Formula  Symmetry  System  Method  Result
orthorhombic cobalt antimony sulfide  #29  -  r²SCAN+rVV10  magnetic moment per atom 0.00 μ_B/atom
rhombohedral Na2In3ZrTe6  #166  -  r²SCAN+rVV10  E_form -0.74 eV/atom
monoclinic CaCo2O4  #11  temperature: 300  hybrid DFT (HSE06)  lattice thermal conductivity along the most conductive direction at 300 K from the Boltzmann transport equation with HSE06 42.11 W/mK; direction-averaged LTC in the isotopically pure limit at 300 K (phonon BTE at the HSE06 level) 32.32 W/mK; τ_4ph⁻¹/τ_tot⁻¹ for heat-carrying phonons at T = 300 K (HSE06, Boltzmann equation) 3.2 %; phonon mean free path at 50% cumulative lattice thermal conductivity at 300 K (BTE, HSE06) 51.0 nm; phonon thermal conductivity along a at 300 K from the BTE with HSE06 force constants 42.11 W/mK; BTE-calculated LTC along the b axis at 300 K using HSE06 37.68 W/mK
tetragonal NiNb8PTe8  #89  -  r²SCAN+rVV10  E_form -0.61 eV/atom